DFT results

Crystal	Space group	Functional	Result
orthorhombic Co2 Sb2 Sc1 Ta1	Pmn2_1, no. 31	DFT (r2SCAN)	mean net atomic charge of Sc from Bader analysis 1.50 e; mean net atomic charge of Ta from Bader analysis 1.25 e; mean net atomic charge of Co from Bader analysis -0.89 e; mean net atomic charge of Sb from Bader analysis -0.49 e
tetragonal Ru3 W1	I4/mmm, no. 139	DFT (r2SCAN)	mean net atomic charge of W from Bader analysis 0.87 e; mean net atomic charge of Ru from Bader analysis -0.29 e
rhombohedral Al6 Au12 Mg1	R-3, no. 148	DFT (r2SCAN)	mean net atomic charge of Mg from Bader analysis 1.65 e; mean net atomic charge of Au from Bader analysis -1.08 e; mean net atomic charge of Al from Bader analysis 1.89 e
LiNp5S8	P1	DFT (r2SCAN)	mean net atomic charge of Li from Bader analysis 0.92 e; mean net atomic charge of Np from Bader analysis 1.85 e; mean net atomic charge of S from Bader analysis -1.27 e
potassium electro-sodalite (K4Al3Si3O12)	-	DFT (r2SCAN)	mean net atomic charge of K from Bader analysis 0.81 e; mean net atomic charge of Al from Bader analysis 2.59 e; mean net atomic charge of Si from Bader analysis 3.34 e; mean net atomic charge of O from Bader analysis -1.71 e
tetragonal Ag6 Ca1 Ga2	P4/mmm, no. 123	DFT (r2SCAN)	mean net atomic charge of Ca from Bader analysis 1.42 e; mean net atomic charge of Ag from Bader analysis -0.17 e; mean net atomic charge of Ga from Bader analysis -0.20 e
Ni2Pd9Pt	P4/mmm	DFT (r2SCAN)	mean net atomic charge of Ni from Bader analysis 0.38 e; mean net atomic charge of Pd from Bader analysis -0.06 e; mean net atomic charge of Pt from Bader analysis -0.23 e
monoclinic Ca2 Ga6 Ir1	C2/m, no. 12	DFT (r2SCAN)	mean net atomic charge of Ca from Bader analysis 1.36 e; mean net atomic charge of Ir from Bader analysis -1.42 e; mean net atomic charge of Ga from Bader analysis -0.22 e
monoclinic As4 Sn2 Sr3	C2/c, no. 15	r2SCAN+rVV10	mean net atomic charge of Sr from Bader analysis 1.46 e; mean net atomic charge of Sn from Bader analysis 0.54 e; mean net atomic charge of As from Bader analysis -1.36 e
C2H8NO5P	P21/c	r2SCAN+rVV10	mean net atomic charge of C from Bader analysis 0.52 e; mean net atomic charge of H from Bader analysis 0.44 e; mean net atomic charge of P from Bader analysis 3.66 e; mean net atomic charge of O from Bader analysis -1.41 e; mean net atomic charge of N from Bader analysis -1.19 e
KGdBeSe3	Cmcm	r2SCAN+rVV10	mean net atomic charge of K from Bader analysis 0.82 e; mean net atomic charge of Gd from Bader analysis 1.85 e; mean net atomic charge of Be from Bader analysis 1.62 e; mean net atomic charge of Se from Bader analysis -1.43 e
LaO	I-43m	r2SCAN+rVV10	mean net atomic charge of La from Bader analysis 1.46 e; mean net atomic charge of O from Bader analysis -1.46 e
orthorhombic Ag2 Nb1 Rb1 Se4	Ama2, no. 40	r2SCAN+rVV10	mean net atomic charge of Rb from Bader analysis 0.86 e; mean net atomic charge of Ag from Bader analysis 0.23 e; mean net atomic charge of Nb from Bader analysis 1.63 e; mean net atomic charge of Se from Bader analysis -0.74 e
Sc3NiRu2In3	P-62m	DFT (r2SCAN)	mean net atomic charge of Sc from Bader analysis 1.52 e; mean net atomic charge of Ni from Bader analysis -0.88 e; mean net atomic charge of Ru from Bader analysis -1.60 e; mean net atomic charge of In from Bader analysis -0.16 e
Rb2Pb3Br8	C2/m	r2SCAN+rVV10	mean net atomic charge of Rb from Bader analysis 0.86 e; mean net atomic charge of Pb from Bader analysis 1.20 e; mean net atomic charge of Br from Bader analysis -0.67 e
orthorhombic In11 Ni6 Pr5	Cmmm, no. 65	DFT (r2SCAN)	mean net atomic charge of Pr from Bader analysis 1.40 e; mean net atomic charge of Ni from Bader analysis -0.70 e; mean net atomic charge of In from Bader analysis -0.26 e
TiNbC	P3m1	DFT (r2SCAN)	mean net atomic charge of Ti from Bader analysis 1.33 e; mean net atomic charge of Nb from Bader analysis 0.62 e; mean net atomic charge of C from Bader analysis -1.95 e
cubic Ag1 Au4 Ba1	F-43m, no. 216	DFT (r2SCAN)	mean net atomic charge of Ba from Bader analysis 1.32 e; mean net atomic charge of Ag from Bader analysis 0.01 e; mean net atomic charge of Au from Bader analysis -0.33 e
rhombohedral I6 Li1 Pb2 Tl1	R3, no. 146	r2SCAN+rVV10	mean net atomic charge of Li from Bader analysis 0.91 e; mean net atomic charge of Tl from Bader analysis 0.58 e; mean net atomic charge of Pb from Bader analysis 1.03 e; mean net atomic charge of I from Bader analysis -0.59 e
monoclinic Mn2 Nb1 Te3	P2_1/m, no. 11	r2SCAN+rVV10	mean net atomic charge of Mn from Bader analysis 0.65 e; mean net atomic charge of Nb from Bader analysis 0.97 e; mean net atomic charge of Te from Bader analysis -0.76 e
Sc3C2Sb	P63/mmc	DFT (r2SCAN)	mean net atomic charge of Sc from Bader analysis 1.69 e; mean net atomic charge of C from Bader analysis -2.12 e; mean net atomic charge of Sb from Bader analysis -0.83 e
orthorhombic Cd1 F2 O1 Pb1	Cmcm, no. 63	r2SCAN+rVV10	mean net atomic charge of Pb from Bader analysis 1.45 e; mean net atomic charge of Cd from Bader analysis 1.37 e; mean net atomic charge of O from Bader analysis -1.21 e; mean net atomic charge of F from Bader analysis -0.80 e
tetragonal ordered SrAu2Ga1.5Al0.5	P-4m2, no. 115	DFT (r2SCAN)	mean net atomic charge of Sr from Bader analysis 1.44 e; mean net atomic charge of Au from Bader analysis -1.35 e; mean net atomic charge of Ga from Bader analysis 0.33 e; mean net atomic charge of Al from Bader analysis 1.52 e
trigonal Cl6 Na1 Rb1 Zr1	P-31c, no. 163	r2SCAN+rVV10	mean net atomic charge of Rb from Bader analysis 0.89 e; mean net atomic charge of Na from Bader analysis 0.88 e; mean net atomic charge of Zr from Bader analysis 2.47 e; mean net atomic charge of Cl from Bader analysis -0.71 e
tetragonal Pd5 Rh4 Si4	I4/m, no. 87	DFT (r2SCAN)	mean net atomic charge of Rh from Bader analysis -0.56 e; mean net atomic charge of Pd from Bader analysis -0.29 e; mean net atomic charge of Si from Bader analysis 0.92 e
triclinic F13 Ti2	P-1, no. 2	r2SCAN+rVV10	mean net atomic charge of Ti from Bader analysis 2.49 e; mean net atomic charge of F from Bader analysis -0.38 e
hexagonal La6 Pd1 Sb2	P-62m, no. 189	r2SCAN+rVV10	mean net atomic charge of La from Bader analysis 0.92 e; mean net atomic charge of Pd from Bader analysis -1.93 e; mean net atomic charge of Sb from Bader analysis -1.80 e
orthorhombic Ba2 S5 Sb2	Ima2, no. 46	r2SCAN+rVV10	mean net atomic charge of Ba from Bader analysis 1.52 e; mean net atomic charge of Sb from Bader analysis 1.18 e; mean net atomic charge of S from Bader analysis -1.08 e
orthorhombic Ag1 Au1 Se4 Sn2	Fmm2, no. 42	r2SCAN+rVV10	mean net atomic charge of Ag from Bader analysis 0.34 e; mean net atomic charge of Au from Bader analysis 0.05 e; mean net atomic charge of Sn from Bader analysis 1.04 e; mean net atomic charge of Se from Bader analysis -0.62 e
triclinic Al2 B28 Sr1	P1, no. 1	DFT (r2SCAN)	mean net atomic charge of Sr from Bader analysis 1.41 e; mean net atomic charge of Al from Bader analysis 2.40 e; mean net atomic charge of B from Bader analysis -0.22 e
rhombohedral As1 Bi1 Hf2	R3m, no. 160	DFT (r2SCAN)	mean net atomic charge of Hf from Bader analysis 1.54 e; mean net atomic charge of Bi from Bader analysis -1.21 e; mean net atomic charge of As from Bader analysis -1.86 e
monoclinic Cl8 Ga1 K1 Pu2	P2/m, no. 10	r2SCAN+U	mean net atomic charge of K from Bader analysis 0.87 e; mean net atomic charge of Ga from Bader analysis 0.78 e; mean net atomic charge of Pu from Bader analysis 2.08 e; mean net atomic charge of Cl from Bader analysis -0.73 e